Calculated properties

At the BEEF-vdW on rev-vdW-DF2 geometries level, an ordered monolayer of the aminosilane C22H49NSi (O-H* + R-SiMe2(NMe2) → O-SiMe2R* + HNMe2, R = octadecyl) on hydroxylated rutile SnO2(110), with 4.7 terminal OH and 4.7 bridging OH per nm² (remark: this kind of calculation missed its lab check; sensitive to the slab's thickness) shows a packing density with the lowest energy per molecule (out of 2.33 and 3.11) of 2.33 molecules/nm². At the BEEF-vdW on rev-vdW-DF2 geometries level, an ordered monolayer of the amine C10H6F17N (R-NH2 → RNH2*, R = 1H,1H,2H,2H-perfluorodecyl) on pristine (001) facet of monoclinic-phase ZrO2 (remark: this kind of calculation missed its lab check; at one density or more, includes a rearrangement of the surface) shows a packing density with the lowest energy per molecule (out of 1.86, 2.48 and 3.73) of 2.48 molecules/nm². At the optB88-vdW on rev-vdW-DF2 geometries level, an ordered monolayer of the amine C6H7N (R-NH2 → RNH2*, R = phenyl) on bare Pd(111) (remark: this kind of calculation missed its lab check; r2SCAN+rVV10's magnetism here may be an artefact; at one density or more, not every molecule is bonded to the surface; at one density or more, without spin, though the layer may be magnetic) shows a packing density with the lowest energy per molecule (out of 3.81, 4.36 and 5.09) of 3.81 molecules/nm². At the optB88-vdW on rev-vdW-DF2 geometries level, an ordered monolayer of the amine C8H19N (R-NH2 → RNH2*, R = octyl) on bare tetragonal SrTiO3(001), SrO-ended (remark: this kind of calculation missed its lab check) shows a packing density with the lowest energy per molecule (out of 3.3 and 4.95) of 4.95 molecules/nm².